transition-state theory on r2SCAN+rVV10 predicts that the reaction SnH2* → Sn* + H2(g) (elimination from an adsorbed fragment; the group's H leaves with one of its own H atoms) bridging neighbouring atoms of two dimers in one row (Ge and Ge) on otherwise clean Si(001)-2×1, with its top layer of Ge (2.36 nm² cell) (remark: not checked against measurements; the surface rearranged as it relaxed) has a lg(k/s⁻¹), path start → TS, at 400 °C of 6.8, a lg(k/s⁻¹), path start → TS, at 600 °C of 8.2, a lg(k/s⁻¹), path start → TS, at 800 °C of 9.1 and a lg(k/s⁻¹), path start → TS, at 1000 °C of 9.7.
transition-state theory on RPBE//r2SCAN+rVV10 predicts that the etch step (*N)2(*NH)GeF + HF(g) + H2O(g) → (*N)2GeF2···*NH2 + H2O(g) (HF adding across the Ge-N back bond (to *NH), with H2O as the proton's relay; Ge in place of the reacting Si atom) on β-Si3N4(0001) with 6.0 NH2 and 6.0 NH per nm² (1.50 nm² cell) (remark: r2SCAN+rVV10 missed its lab check on barriers) has a log base 10 of the per-second reaction rate constant of the adsorbed species at 25 °C of -10.9, a log base 10 of the per-second reaction rate constant of the adsorbed species at 250 °C of -1.1 and a log base 10 of the per-second reaction rate constant of the adsorbed species at 600 °C of 4.0.
transition-state theory on ωB97M-V//r2SCAN+rVV10 with a CCSD(T) cluster correction gives the reaction O-H* + O-SiH2Cl* → (O)2SiH2* + HCl (later ligand exchange; following O-H* + SiH2Cl2 → O-SiH2Cl* + HCl; the grafted Si is bonded to one O of the surface) on Si(100)-(2×1), with one OH and one H on each dimer, and every OH on the same side of the row (1.18 nm² cell) (remark: r2SCAN+rVV10 missed its lab check on barriers) a log10(k/s⁻¹) at 100 °C of -3.9, a log10(k/s⁻¹) at 200 °C of -0.7, a log10(k/s⁻¹) at 300 °C of 1.4 and a log10(k/s⁻¹) at 400 °C of 2.8.
transition-state theory on rev-vdW-DF2//r2SCAN+rVV10 gives the reaction O-H* + Si2Cl6 → O-Si(SiCl3)Cl2* + HCl (first ligand exchange; SiCl3 = trichlorosilyl) on amorphous SiO2 with 4.1×10¹⁴ OH/cm² (1.45 nm² supercell) (remark: r2SCAN+rVV10 missed its lab check on barriers; one patch of a glass that a learned potential made) a log10[k(300 °C)/s⁻¹], starting from the adsorbed state of 4.2 and a log10[k(400 °C)/s⁻¹], starting from the adsorbed state of 5.3.
transition-state theory on HSE06-D3(BJ)//r2SCAN+rVV10 gives the etch step *HfCl2 + *O + HF(g) + H2O(g) → *HfCl2-F + *O-H + H2O(g) (HF splitting its H-F bond over HfCl2 and O, with H2O as the proton's relay) on chlorinated monoclinic HfO2(-111), with 2.3 terminal Cl and 6.9 bridging Cl per nm² (at a site where one Hf atom starts bonded to O at 1.98, O at 2.03, O at 2.06, O at 2.17, O at 2.31, Cl at 2.42, Cl at 2.73 Å, 1.31 nm² cell) (remark: not checked against measurements; a barrierless path may exist; a higher saddle may lie on the way; includes the strain of a crowded layer; the products lie above the transition state) a log10 of the kinetic constant in s⁻¹ for the adsorbed molecule passing over the barrier at 25 °C of -10.4, a log10 of the kinetic constant in s⁻¹ for the adsorbed molecule passing over the barrier at 250 °C of -1.5 and a log10 of the kinetic constant in s⁻¹ for the adsorbed molecule passing over the barrier at 600 °C of 3.1.
transition-state theory on ωB97M-V//r2SCAN+rVV10 gives the reaction Ge-H* + ZnEt2 → Ge-ZnEt* + C2H6 (ligand exchange on a hydrogen-ended surface) on Ge(100)-2×1 with both atoms of every dimer capped by a single H (1.28 nm² supercell) (remark: not checked against measurements) a log10[k(100 °C)/s⁻¹], starting from the adsorbed state of -6.8, a log10[k(200 °C)/s⁻¹], starting from the adsorbed state of -2.6, a log10[k(300 °C)/s⁻¹], starting from the adsorbed state of 0.1 and a log10[k(400 °C)/s⁻¹], starting from the adsorbed state of 2.0.
transition-state theory on ωB97M-V//r2SCAN+rVV10 predicts that the reaction C3H8(g) → CH(CH3)2* + H* (dissociative adsorption) at two neighbouring atoms of a step's edge (bare Si and bare Si) on bilayer-stepped 4H-SiC(000-1), otherwise H-saturated (2.62 nm² supercell) (remark: r2SCAN+rVV10 missed its lab check on barriers; a spin crossing wasn't calculated; a structure isn't fully relaxed) has a log10[k(1100 °C)/s⁻¹], starting from the adsorbed state of 10.7.
transition-state theory on HSE06-D3(BJ)//r2SCAN+rVV10 gives the reaction Bi (adatom) + Sb (top layer) → Bi (top layer) + Sb (adatom) (an adatom's exchange into the top layer) on clean GaSb (110) facet (1.58 nm² supercell) (remark: not checked against measurements) a log10(k/s⁻¹) at 400 °C of 5.5, a log10(k/s⁻¹) at 550 °C of 6.8 and a log10(k/s⁻¹) at 700 °C of 7.6.
transition-state theory on HSE06-D3(BJ)//r2SCAN+rVV10 gives the etch step *AlF3 + *O + HF(g) + H2O(g) → *AlF3-F + *O-H + H2O(g) (HF splitting its H-F bond over AlF3 and O, with H2O as the proton's relay) on fluorinated α-Al2O3(0001), with 15.3 bridging F per nm² (1.37 nm² cell) (remark: not checked against measurements; a lower path may exist; a surface atom is also pulled from its site) a log base 10 of the per-second reaction rate constant of the adsorbed species at 25 °C of -44.6, a log base 10 of the per-second reaction rate constant of the adsorbed species at 250 °C of -21.1 and a log base 10 of the per-second reaction rate constant of the adsorbed species at 600 °C of -8.7.
transition-state theory on rev-vdW-DF2//r2SCAN+rVV10 predicts that the reaction Sn (adatom) + Ge (top layer) → Sn (top layer) + Ge (adatom) (an adatom's exchange into the top layer) on clean Si(001)-2×1, with its top layer of Ge (2.36 nm² cell) (remark: not checked against measurements; a spin crossing wasn't calculated; its electronic state is in doubt) has a log10(k/s⁻¹) at 400 °C of 5.6, a log10(k/s⁻¹) at 600 °C of 7.3, a log10(k/s⁻¹) at 800 °C of 8.3 and a log10(k/s⁻¹) at 1000 °C of 9.0.